Simulation summary

compound & symmetry & case & method & remark & result & observed \\
\hline
silicon carbide & P3m1 & - & PBEsol+D3(BJ) & - & computed widest DOS gap near the Fermi level EF 1.619 eV; computed energy gap between occupied and unoccupied states 1.619 eV & SiC (4H, P63mc): band gap 3.25 eV (300 K) \\
HP2-SiS2 & P21/c & Li substituting for Si (site 2 of 3), 1 in 12 & HISS & doubtful & computed widest DOS gap near the Fermi level EF 2.071 eV & - \\
beryllium zinc selenide BeZnSe2 & P-4m2 & - & hybrid DFT (HSE06) & - & computed widest DOS gap near the Fermi level EF 3.523 eV; computed energy gap between occupied and unoccupied states 3.523 eV & - \\
Zr3Ni4Sb2As2 & Fmm2 & point defect As_Sb⁰, 33-atom cell & DD-PBE0 & - & computed widest DOS gap near the Fermi level EF 0.710 eV; computed energy gap between occupied and unoccupied states 0.710 eV & - \\
In7P5As2 & I-4m2 & - & r2SCAN+rVV10 & - & computed widest DOS gap near the Fermi level EF 0.755 eV; computed energy gap between occupied and unoccupied states 0.755 eV & - \\
ilmenite-type zinc metagermanate & - & point defect Ni_Ge, 1 in 8 & DFT (PBEsol) & - & computed widest DOS gap near the Fermi level EF 1.581 eV; computed energy gap between occupied and unoccupied states 1.581 eV & - \\
K16Au4TeCl11 & I4/mmm & - & M11 & doubtful & computed widest DOS gap near the Fermi level EF 5.584 eV & - \\
CdSnGe2O7 & Imma & Ag substituting for Cd, 1 in 4 & r2SCANh & doubtful: the cell's symmetry or starting geometry may have kept it from a lower structure & computed widest DOS gap near the Fermi level EF 1.453 eV; computed energy gap between occupied and unoccupied states 1.453 eV & - \\
MgO & Fm-3m & Cr substituting for Mg, 1 in 27 & r2SCAN+rVV10 & - & computed widest DOS gap near the Fermi level EF 1.993 eV; computed energy gap between occupied and unoccupied states 1.129 eV & undoped MgO (Fm-3m): band gap 7.7 eV (approximate) \\
indium aluminum telluride InAl3Te4 & P6_3mc & - & HSE06+D3(BJ) & - & computed widest DOS gap near the Fermi level EF 1.136 eV; computed energy gap between occupied and unoccupied states 1.136 eV & - \\
wurtz-stannite MgCu2SiSe4 & - & - & B3LYP & - & computed widest DOS gap near the Fermi level EF 2.227 eV; computed energy gap between occupied and unoccupied states 2.227 eV & - \\
tungsten ditelluride & - & two-dimensional crystal & DFT (PBEsol) & - & computed widest DOS gap near the Fermi level EF 1.205 eV; computed energy gap between occupied and unoccupied states 1.205 eV & - \\
cesium rubidium lithium antimonide CsRbLi4Sb2 & Pmm2 & point defect Rb_i⁰, 32-atom cell & HISS & doubtful: the k-mesh, or the interpolation on it, may be too coarse & computed widest DOS gap near the Fermi level EF 1.214 eV; cell spin magnetic moment 1 μ_B; maximum local spin moment 0.032 μ_B & - \\
Cd2HgZnTe4 & P-42m & Mn substituting for Zn, 1 in 4 & DD-PBE0 & - & computed widest DOS gap near the Fermi level EF 0.902 eV; computed energy gap between occupied and unoccupied states 0.902 eV; cell spin magnetic moment 5 μ_B; maximum local spin moment 4.357 μ_B & - \\
cadmium zinc selenide CdZn2Se3 & I-4m2 & - & optB86b-vdW & - & computed widest DOS gap near the Fermi level EF 0.834 eV; computed energy gap between occupied and unoccupied states 0.834 eV & - \\
W6PCl17 & Imm2 & neutral F interstitial, 24-atom cell & hybrid DFT (HSE06) & doubtful: the cells may be in different spin or electronic states, so their differences needn't come from the stated change & computed widest DOS gap near the Fermi level EF 0.968 eV; computed energy gap between occupied and unoccupied states 0.968 eV & - \\
MgSn3Zn4O8 & Pm & - & DFT-LDA & - & computed widest DOS gap near the Fermi level EF 1.721 eV; computed energy gap between occupied and unoccupied states 1.721 eV & - \\
Sr-Ca-Ag-Bi compound SrCaAgBi & F-43m & point defect Sn_Bi, 1 in 8 & hybrid DFT (HSE06) & doubtful & computed widest DOS gap near the Fermi level EF 0.280 eV; computed energy gap between occupied and unoccupied states 0.000 eV & - \\
Pb4S3Se & Fmm2 & point defect S_Se⁰, 32-atom cell & hybrid DFT (HSE06) & - & computed widest DOS gap near the Fermi level EF 0.711 eV; computed energy gap between occupied and unoccupied states 0.711 eV & - \\
scandium copper gallium oxide ScCu4Ga3O8 & P2/m & point defect V_O⁰ (site 3 of 4), 32-atom cell & B3PW91 & - & computed widest DOS gap near the Fermi level EF 2.973 eV; computed energy gap between occupied and unoccupied states 2.973 eV & - \\
Sr2FeAs2O6 & C2/m & - & HISS & doubtful & computed widest DOS gap near the Fermi level EF 4.212 eV & - \\
cadmium selenide & R3m & - & HISS & - & computed widest DOS gap near the Fermi level EF 1.933 eV; computed energy gap between occupied and unoccupied states 1.933 eV & CdSe (P63mc): band gap 1.7 eV (300 K) \\
magnesium cadmium zinc oxide Mg3Cd2Zn3O8 & Cm & - & SCAN+rVV10 & - & computed widest DOS gap near the Fermi level EF 0.980 eV; computed energy gap between occupied and unoccupied states 0.980 eV & - \\
rubidium potassium lanthanum iodide RbK2LaI6 & R3 & point defect La_K⁰ (site 2 of 2), 30-atom cell & hybrid DFT (HSE06) & - & computed widest DOS gap near the Fermi level EF 3.519 eV; computed energy gap between occupied and unoccupied states 0.572 eV & - \\
francium magnesium hydride Fr2MgH4 & I4/mmm & - & PBE0 & - & computed widest DOS gap near the Fermi level EF 4.422 eV; computed energy gap between occupied and unoccupied states 4.422 eV & - \\
CaTiGe2O7 & C2 & point defect N_O (site 2 of 4), 1 in 21 & r2SCAN+D3(BJ)-ATM & - & computed widest DOS gap near the Fermi level EF 2.087 eV; computed energy gap between occupied and unoccupied states 2.087 eV & - \\
magnesium cadmium zinc oxide MgCdZnO3 & P2/m & point defect V_Zn⁰ (site 1 of 2), 24-atom cell & hybrid DFT (HSE06) & doubtful: the run may have ended in a false, metastable or unconverged electronic or spin state & computed widest DOS gap near the Fermi level EF 2.206 eV; computed energy gap between occupied and unoccupied states 0.000 eV & - \\
MgZn2Se2Te & P3m1 & point defect Te_Se⁰ (site 3 of 4), 48-atom cell & DFT (r2SCAN) & - & computed widest DOS gap near the Fermi level EF 0.955 eV; computed energy gap between occupied and unoccupied states 0.955 eV & - \\
magnesium mercury zinc sulfide MgHg3Zn2S6 & Cm & point defect V_S⁰ (next to 3 Hg and 1 Zn), 36-atom cell & hybrid DFT (HSE06) & - & computed widest DOS gap near the Fermi level EF 2.083 eV; computed energy gap between occupied and unoccupied states 2.083 eV & - \\
H6NC2OCl & P2_1/m & point defect As_C (next to 3 H), 1 in 8 & HSEsol & - & computed widest DOS gap near the Fermi level EF 3.485 eV; computed energy gap between occupied and unoccupied states 1.901 eV; cell spin magnetic moment 1 μ_B; maximum local spin moment 0.279 μ_B & - \\
In8Te4Se3S & Pm & point defect V_Te⁰ (site 1 of 4), 32-atom cell & r2SCAN+D4 & - & computed widest DOS gap near the Fermi level EF 0.332 eV; computed energy gap between occupied and unoccupied states 0.332 eV & - \\
SrTlSCl & R3m & - & rVV10 & - & computed widest DOS gap near the Fermi level EF 2.515 eV; computed energy gap between occupied and unoccupied states 2.515 eV & - \\